Relaxed structures from a DFT study of As on Al's site at the Al core of the 30° Shockley partial in AlAs (F-43m)

They can include metastable forms and reference structures, such as a clean host or a free molecule. Learned potentials proposed many of the starting structures, and made any amorphous part.

The defect in the dipole's cell (Al287As289), relaxed in r2SCAN:
576
Lattice="21.4726 -19.6914 0.9582 20.3661 19.6914 -0.876 0 0 16.0645" pbc="T T T"
As 12.513 9.427 -0.377
Al 14.851 10.237 -0.256
Al 28.767 10.231 -0.309
As 17.214 6.143 -0.204
As 24.179 6.132 -0.166
Al 26.489 6.949 -0.22
Al 19.538 6.955 -0.169
As 19.512 9.412 -0.188
As 26.461 9.404 -0.23
Al 21.832 10.227 -0.181
As 14.876 12.697 -0.236
As 21.835 12.685 -0.153
Al 17.21 13.514 -0.164
Al 24.148 13.502 -0.18
As 21.936 2.854 -0.084
Al 17.282 3.689 -0.134
Al 24.244 3.676 -0.105
As 17.278 15.971 -0.082
As 24.175 15.96 -0.109
Al 19.611 16.809 -0.056
Al 15.235 0.417 0.04
Al 22.058 0.398 0.039
As 12.993 -0.462 0.124
Al 26.907 -2.866 0.228
Al 13.015 -2.927 0.279
As 29.352 -6.932 0.386
As 31.739 -3.545 0.386
Al 10.744 -6.315 0.463
Al 31.679 -6.04 0.479
As 10.779 -3.902 0.467
As 8.401 -7.018 0.592
Al 6.106 -2.898 0.706
Al 34.16 -2.773 0.768
As 6.16 -0.425 0.847
Al 3.922 0.448 0.948
As 34.465 -0.406 1.038
As 41.311 -0.421 1.049
Al 39.008 0.402 1.099
As 4.243 2.892 1.197
Al 6.6 3.693 1.266
As 6.657 6.154 1.37
Al 34.557 3.644 1.462
As 34.564 6.12 1.506
Al 9.001 6.944 1.552
Al 11.346 10.278 1.608
As 11.441 2.821 1.663
As 13.706 6.144 1.709
Al 29.947 7 1.671
As 29.936 9.446 1.679
As 9.602 -0.617 1.754
As 32.174 3.016 1.75
Al 13.762 3.684 1.785
As 20.703 6.133 1.847
As 27.651 6.149 1.785
Al 23.019 6.949 1.841
Al 16.038 6.958 1.791
As 16.022 9.417 1.764
As 22.99 9.406 1.823
Al 18.35 10.232 1.817
Al 25.304 10.22 1.785
As 18.367 12.691 1.846
As 25.299 12.676 1.811
As 18.452 2.86 1.896
As 25.4 2.857 1.912
Al 20.768 3.677 1.912
Al 27.694 3.693 1.858
Al 20.689 13.512 1.866
As 20.746 15.971 1.945
Al 23.064 16.806 1.927
As 23.241 -0.425 2.05
Al 25.544 0.402 2.028
As 16.3 -0.418 2.103
As 29.907 -0.38 2.063
Al 11.788 0.406 2.052
Al 18.602 0.407 2.059
As 18.774 -16.823 2.187
Al 21.084 -15.988 2.155
As 21.149 -13.526 2.238
Al 23.47 -12.704 2.249
As 21.073 -3.698 2.183
Al 16.435 -2.876 2.21
Al 23.389 -2.88 2.19
Al 16.509 -12.727 2.297
As 16.52 -10.264 2.327
As 23.495 -10.242 2.279
Al 18.835 -9.437 2.281
Al 25.822 -9.422 2.324
As 18.815 -6.977 2.266
As 25.817 -6.959 2.299
Al 14.179 -6.174 2.348
Al 21.132 -6.156 2.25
As 14.138 -3.713 2.305
As 28.107 -3.66 2.281
Al 30.444 -2.812 2.322
Al 28.146 -6.129 2.367
Al 9.567 -3.018 2.394
As 32.08 0.641 2.434
As 30.497 -10.269 2.468
Al 11.893 -9.464 2.462
As 11.88 -7.014 2.493
As 32.838 -6.934 2.512
Al 7.241 -6.208 2.611
Al 35.184 -6.151 2.723
As 7.258 -3.756 2.663
Al 7.508 0.417 2.734
As 35.24 -3.697 2.801
Al 37.589 -2.88 2.885
As 2.86 -0.422 2.966
Al 0.569 0.42 3.02
As 37.851 -0.433 3.096
Al 35.542 0.344 3.093
As 7.823 2.829 3.259
As 35.686 2.825 3.441
Al 33.429 6.972 3.531
Al 10.191 3.597 3.603
As 10.183 6.081 3.589
As 12.513 9.424 3.639
As 31.086 6.274 3.688
Al 12.511 6.948 3.694
Al 28.777 10.242 3.703
As 14.942 2.858 3.833
Al 31.073 3.848 3.761
As 17.21 6.134 3.814
As 24.184 6.136 3.849
Al 19.536 6.95 3.849
Al 26.492 6.963 3.798
As 19.516 9.409 3.827
As 26.467 9.418 3.785
Al 14.85 10.239 3.76
Al 21.836 10.228 3.835
As 14.873 12.702 3.781
Al 24.166 13.51 3.835
As 21.936 2.856 3.931
As 28.825 2.892 3.88
Al 17.273 3.676 3.886
Al 24.241 3.679 3.914
As 21.85 12.689 3.862
Al 17.206 13.515 3.855
As 17.265 15.974 3.936
As 24.225 15.975 3.904
Al 22.081 0.401 4.048
Al 19.595 16.804 3.963
As 19.785 -0.424 4.06
As 26.604 -0.424 4.103
Al 15.082 0.409 4.078
Al 28.87 0.431 4.09
As 22.232 -16.809 4.158
Al 17.612 -16.003 4.209
Al 24.559 -15.979 4.171
As 17.603 -3.702 4.214
As 24.566 -3.699 4.221
Al 19.908 -2.879 4.183
As 12.747 -0.431 4.187
As 17.668 -13.538 4.29
As 24.63 -13.519 4.26
Al 19.982 -12.71 4.252
Al 26.962 -12.703 4.326
As 19.998 -10.249 4.286
As 26.996 -10.237 4.346
Al 15.371 -9.441 4.345
Al 22.319 -9.429 4.283
As 15.351 -6.985 4.338
As 22.302 -6.97 4.267
Al 17.658 -6.16 4.276
Al 24.626 -6.156 4.293
Al 12.958 -2.886 4.298
Al 26.886 -2.866 4.262
As 13.068 -10.273 4.435
As 29.342 -6.939 4.401
As 31.695 -3.581 4.396
Al 29.331 -9.416 4.451
Al 10.691 -6.156 4.486
Al 31.673 -6.074 4.487
As 10.648 -3.664 4.497
As 8.395 -6.996 4.606
Al 6.181 -2.898 4.717
Al 34.071 -2.831 4.795
As 6.449 -0.432 4.812
Al 4.109 0.415 4.934
Al 32.149 0.73 4.963
As 34.329 -0.392 5.136
As 41.233 -0.424 5.08
Al 38.937 0.412 5.138
As 4.275 2.873 5.203
Al 6.62 3.682 5.265
As 6.666 6.146 5.374
Al 34.583 3.75 5.462
As 34.592 6.197 5.524
Al 9.006 6.943 5.561
Al 11.348 10.277 5.622
As 11.399 2.791 5.703
As 32.274 3.039 5.699
As 13.694 6.125 5.728
Al 29.934 7.029 5.715
As 29.931 9.468 5.707
Al 13.74 3.659 5.81
As 27.641 6.167 5.809
Al 16.03 6.947 5.806
As 16.021 9.408 5.776
As 22.991 9.403 5.84
Al 18.35 10.226 5.831
Al 25.304 10.216 5.804
As 25.297 12.67 5.832
As 18.458 2.859 5.911
As 25.38 2.864 5.939
Al 20.773 3.676 5.93
Al 27.668 3.714 5.87
As 20.705 6.132 5.863
Al 23.021 6.948 5.858
As 18.372 12.686 5.856
Al 20.694 13.509 5.876
As 20.756 15.97 5.947
Al 23.074 16.81 5.926
As 30.212 -0.367 6.017
Al 18.617 0.406 6.044
As 16.322 -0.424 6.056
As 23.191 -0.429 6.094
Al 25.473 0.407 6.09
As 18.755 -16.817 6.209
Al 21.071 -15.984 6.173
As 21.068 -3.698 6.207
Al 16.436 -2.88 6.21
Al 23.383 -2.881 6.213
As 21.14 -13.524 6.254
Al 16.533 -12.693 6.314
Al 23.462 -12.698 6.266
As 16.53 -10.238 6.348
As 23.49 -10.238 6.295
Al 18.843 -9.425 6.3
Al 25.819 -9.422 6.343
As 18.817 -6.968 6.289
As 25.815 -6.96 6.316
Al 14.184 -6.177 6.347
Al 21.133 -6.154 6.27
As 14.14 -3.719 6.283
As 28.109 -3.667 6.297
Al 30.437 -2.806 6.34
Al 11.662 0.391 6.269
Al 11.895 -9.466 6.444
As 11.884 -7.018 6.439
Al 28.145 -6.133 6.387
As 30.498 -10.27 6.481
As 32.837 -6.935 6.529
Al 7.238 -6.22 6.64
Al 9.542 -3.014 6.629
Al 35.18 -6.14 6.735
As 7.238 -3.773 6.717
As 35.223 -3.674 6.823
Al 37.582 -2.875 6.907
As 2.888 -0.414 6.907
Al 0.589 0.42 6.981
Al 7.383 0.443 6.952
As 37.736 -0.413 7.12
Al 35.422 0.437 7.214
As 9.55 -0.608 7.252
As 7.788 2.864 7.296
As 35.663 2.889 7.459
Al 10.17 3.616 7.633
As 10.176 6.094 7.607
Al 33.425 6.998 7.554
Al 31.104 3.771 7.717
As 31.104 6.218 7.689
Al 12.509 6.951 7.709
As 12.514 9.427 7.654
Al 28.766 10.239 7.731
As 14.964 2.86 7.846
As 17.216 6.141 7.828
Al 26.486 6.958 7.826
As 19.515 9.409 7.842
As 26.46 9.412 7.809
Al 14.851 10.238 7.769
As 14.879 12.702 7.784
As 28.836 2.893 7.862
Al 17.283 3.687 7.899
Al 24.237 3.681 7.944
As 24.177 6.137 7.873
Al 19.54 6.953 7.864
Al 21.835 10.224 7.851
As 21.841 12.682 7.878
Al 17.214 13.514 7.862
Al 24.153 13.5 7.852
As 17.283 15.974 7.938
As 24.181 15.958 7.921
Al 28.993 0.444 7.979
As 21.931 2.856 7.957
Al 19.616 16.808 7.968
As 19.741 -0.419 8.092
As 26.7 -0.411 8.068
Al 15.238 0.417 8.073
Al 22.045 0.4 8.088
As 22.239 -16.81 8.162
Al 17.61 -15.991 8.234
Al 24.568 -15.981 8.173
As 17.585 -3.694 8.233
As 24.576 -3.692 8.236
Al 19.895 -2.874 8.203
As 12.996 -0.461 8.156
As 17.67 -13.528 8.309
As 24.632 -13.521 8.266
Al 19.984 -12.706 8.272
Al 26.967 -12.714 8.336
As 20.003 -10.245 8.303
Al 22.323 -9.426 8.302
As 22.308 -6.967 8.283
Al 17.648 -6.152 8.295
Al 24.631 -6.15 8.31
Al 13.016 -2.926 8.311
Al 26.898 -2.862 8.273
As 26.997 -10.247 8.359
Al 15.363 -9.429 8.365
As 15.336 -6.972 8.359
As 29.34 -6.948 8.418
As 31.689 -3.594 8.412
As 13.048 -10.238 8.456
Al 29.33 -9.424 8.467
Al 10.746 -6.314 8.495
Al 31.67 -6.079 8.508
As 10.781 -3.902 8.499
As 8.402 -7.012 8.628
Al 6.112 -2.901 8.737
Al 34.053 -2.812 8.835
As 6.171 -0.427 8.873
Al 3.937 0.448 8.97
As 41.28 -0.418 9.063
Al 38.971 0.41 9.108
As 34.204 -0.365 9.203
As 4.248 2.892 9.226
Al 6.605 3.693 9.297
As 6.658 6.153 9.402
Al 34.547 3.745 9.502
As 34.585 6.194 9.54
Al 9.003 6.942 9.584
Al 11.348 10.274 9.641
As 11.441 2.821 9.695
As 32.238 3.016 9.697
As 13.705 6.144 9.741
Al 29.95 7.008 9.713
As 29.937 9.453 9.719
As 9.605 -0.617 9.787
Al 13.762 3.685 9.817
As 27.657 6.147 9.822
Al 16.038 6.957 9.82
As 16.023 9.415 9.789
Al 18.351 10.231 9.846
Al 25.304 10.224 9.824
As 25.3 12.679 9.847
As 18.45 2.861 9.932
Al 27.715 3.688 9.895
As 20.702 6.136 9.883
Al 23.017 6.953 9.879
As 22.99 9.409 9.859
As 18.371 12.689 9.871
Al 20.693 13.511 9.893
As 30.076 -0.426 9.991
As 25.412 2.861 9.95
Al 20.765 3.68 9.951
As 20.753 15.97 9.967
Al 23.07 16.806 9.953
As 16.298 -0.417 10.139
As 23.245 -0.421 10.091
Al 11.79 0.406 10.084
Al 18.599 0.409 10.099
Al 25.55 0.405 10.073
As 18.766 -16.819 10.216
Al 21.08 -15.986 10.182
As 21.075 -3.693 10.217
Al 16.435 -2.874 10.244
Al 23.392 -2.876 10.226
As 21.145 -13.526 10.269
Al 16.528 -12.693 10.331
Al 23.468 -12.706 10.28
As 23.491 -10.245 10.312
Al 18.844 -9.424 10.314
As 18.82 -6.966 10.299
As 25.81 -6.968 10.331
Al 21.136 -6.15 10.284
As 14.138 -3.71 10.339
As 28.096 -3.687 10.314
As 16.53 -10.237 10.36
Al 25.818 -9.429 10.357
Al 14.181 -6.17 10.381
Al 28.139 -6.146 10.404
Al 9.569 -3.019 10.427
Al 30.421 -2.832 10.355
Al 32.223 0.656 10.35
As 30.497 -10.271 10.5
Al 11.895 -9.459 10.498
As 11.881 -7.01 10.527
As 32.842 -6.939 10.546
Al 7.242 -6.207 10.649
Al 35.191 -6.156 10.743
As 7.259 -3.755 10.699
As 35.252 -3.698 10.813
Al 7.511 0.417 10.766
Al 37.608 -2.885 10.914
As 2.875 -0.422 10.979
Al 0.589 0.423 11.017
As 37.841 -0.431 11.1
Al 35.536 0.368 11.187
As 7.824 2.829 11.292
As 35.676 2.85 11.46
Al 10.191 3.597 11.636
As 10.183 6.082 11.623
Al 33.436 6.986 11.575
Al 31.149 3.815 11.744
As 31.105 6.248 11.713
Al 12.511 6.949 11.727
As 12.512 9.425 11.674
Al 28.78 10.238 11.745
As 17.208 6.136 11.846
Al 26.497 6.962 11.831
As 26.469 9.418 11.821
Al 14.852 10.232 11.786
As 14.878 12.692 11.8
As 14.939 2.858 11.866
As 28.888 2.86 11.886
Al 17.27 3.679 11.92
Al 24.247 3.68 11.947
As 24.187 6.138 11.884
Al 19.533 6.953 11.882
As 19.513 9.412 11.86
Al 21.833 10.232 11.868
As 21.846 12.693 11.895
Al 17.211 13.51 11.88
Al 24.163 13.514 11.869
As 24.221 15.979 11.938
Al 29.001 0.384 12.043
As 21.94 2.858 11.965
As 17.279 15.966 11.959
Al 19.606 16.804 11.984
As 19.79 -0.42 12.097
As 26.694 -0.42 12.107
Al 15.079 0.41 12.112
Al 22.088 0.404 12.086
As 22.237 -16.807 12.18
Al 17.61 -15.995 12.241
Al 24.563 -15.977 12.198
As 17.605 -3.699 12.248
Al 19.91 -2.876 12.217
As 12.745 -0.431 12.222
As 17.671 -13.53 12.322
As 24.632 -13.517 12.291
Al 19.986 -12.706 12.286
As 20.002 -10.244 12.319
Al 22.322 -9.426 12.317
As 22.306 -6.966 12.3
Al 17.66 -6.156 12.31
Al 24.631 -6.153 12.327
As 24.575 -3.695 12.254
Al 12.957 -2.886 12.333
Al 26.899 -2.869 12.293
Al 26.964 -12.702 12.358
As 26.998 -10.237 12.378
Al 15.375 -9.434 12.382
As 15.353 -6.98 12.373
As 29.349 -6.94 12.434
As 31.715 -3.578 12.423
As 13.07 -10.263 12.474
Al 29.334 -9.416 12.485
Al 10.691 -6.157 12.522
Al 31.68 -6.068 12.522
As 10.648 -3.665 12.532
As 8.396 -6.999 12.645
Al 6.178 -2.896 12.75
Al 34.111 -2.854 12.832
As 6.446 -0.431 12.844
Al 32.326 0.647 12.946
Al 4.105 0.417 12.962
As 41.29 -0.428 13.074
Al 39.014 0.42 13.11
As 34.482 -0.453 13.235
As 4.273 2.875 13.234
Al 6.619 3.682 13.297
As 6.667 6.147 13.406
Al 34.592 3.735 13.511
As 34.598 6.186 13.56
Al 9.006 6.944 13.595
As 11.396 2.791 13.736
As 32.298 2.978 13.717
Al 29.954 6.994 13.744
As 29.938 9.441 13.741
Al 11.346 10.283 13.658
Al 13.738 3.66 13.844
As 13.693 6.126 13.762
As 27.654 6.148 13.832
Al 16.028 6.95 13.839
As 16.018 9.411 13.809
Al 25.302 10.217 13.836
As 18.457 2.861 13.943
Al 27.702 3.691 13.865
As 20.704 6.135 13.895
Al 23.02 6.949 13.888
As 22.988 9.406 13.873
Al 18.347 10.229 13.864
As 18.367 12.688 13.89
As 25.293 12.672 13.866
Al 20.689 13.513 13.909
As 30.303 -0.356 14.038
As 25.404 2.858 13.958
Al 20.772 3.679 13.96
As 20.75 15.974 13.982
Al 23.068 16.813 13.96
As 16.321 -0.424 14.089
As 23.231 -0.425 14.116
Al 18.616 0.408 14.076
Al 25.529 0.401 14.092
As 18.768 -16.811 14.227
Al 21.079 -15.98 14.198
As 21.074 -3.694 14.239
Al 16.436 -2.88 14.243
Al 23.39 -2.878 14.242
As 21.146 -13.52 14.286
Al 16.536 -12.695 14.349
Al 23.467 -12.694 14.298
As 23.495 -10.234 14.328
Al 18.845 -9.424 14.333
As 18.819 -6.966 14.321
As 25.823 -6.955 14.348
Al 21.136 -6.152 14.303
As 14.139 -3.721 14.317
As 28.134 -3.66 14.325
Al 11.657 0.392 14.303
As 16.533 -10.239 14.382
Al 25.824 -9.418 14.375
Al 14.184 -6.179 14.382
Al 28.155 -6.125 14.418
Al 30.471 -2.792 14.377
As 30.499 -10.268 14.515
Al 11.895 -9.47 14.483
As 11.883 -7.021 14.476
As 32.838 -6.929 14.568
Al 7.235 -6.218 14.673
Al 9.539 -3.014 14.663
Al 35.193 -6.167 14.762
As 7.234 -3.772 14.751
As 35.261 -3.722 14.837
Al 37.605 -2.879 14.934
As 2.889 -0.412 14.94
Al 0.591 0.422 15.012
Al 7.374 0.443 14.988
As 37.947 -0.439 15.103
Al 35.667 0.365 15.229
As 9.543 -0.607 15.285
As 7.784 2.864 15.33
As 35.703 2.843 15.476
As 10.174 6.094 15.641
Al 33.43 6.975 15.588
Al 10.167 3.616 15.666
Al 31.111 3.708 15.724
As 31.118 6.169 15.73
Al 12.507 6.952 15.743
As 14.963 2.86 15.878
As 28.83 2.893 15.892
Al 29.024 0.457 15.967
As 19.75 -0.42 16.117
As 26.731 -0.414 16.096
As 22.238 -16.808 16.193
Al 24.567 -15.98 16.205
Al 19.895 -2.876 16.233
Al 17.623 -15.993 16.264
As 17.678 -13.531 16.341
As 24.635 -13.519 16.299
Al 19.989 -12.705 16.306
As 20.006 -10.245 16.336
Al 22.325 -9.424 16.335
As 22.311 -6.965 16.316
Al 17.647 -6.156 16.327
Al 24.635 -6.148 16.341
As 17.585 -3.696 16.265
As 24.582 -3.69 16.267
Al 26.97 -12.71 16.368
As 27.002 -10.24 16.392
Al 15.361 -9.439 16.399
As 15.335 -6.979 16.392
As 13.048 -10.256 16.492
Al 29.335 -9.412 16.5
